{"formula": "YAg", "sg": "Cmcm", "xc": "DFT (PBEsol)", "lowest optical phonon at the zone centre (negative if imaginary) [cm⁻¹]": 90.11}
{"formula": "KGaSnSeS3", "sg": "P1", "case": "with the lattice vectors of KGaGeSeS3", "xc": "hybrid DFT (HSE06)", "remark": "without LO-TO splitting", "highest zone-center phonon frequency [cm-1]": 376}
{"formula": "Hf2Nb3Mo", "sg": "Cmmm", "xc": "r2SCAN+D3(BJ)-ATM", "volume [Å³/atom]": 18.8}
{"formula": "CaSn2S3", "sg": "I4/mmm", "xc": "DFT (PBEsol)", "volume [Å³/atom]": 23.3}
{"formula": "AgRbK2OI2", "sg": "I4mm", "xc": "DFT (LDA)", "elastic constant C11 [GPa]": 28.07, "elastic constant C12 [GPa]": 4.38, "elastic constant C13 [GPa]": 12.29, "elastic constant C33 [GPa]": 47.83, "elastic constant C44 [GPa]": -9.32}
{"formula": "ZnNbCu4", "sg": "F-43m", "case": "with the lattice vectors of MgNbCu4", "xc": "hybrid DFT (HSE06)", "calculated band gap [eV]": 0.00}
{"formula": "ScHgZnAl", "sg": "F-43m", "xc": "PBEsol+SOC", "calculated band gap [eV]": 0.00}
{"formula": "CsKAg2ZrS4", "sg": "P2", "xc": "DD-r2SCANH+SOC", "calculated band gap [eV]": 3.73}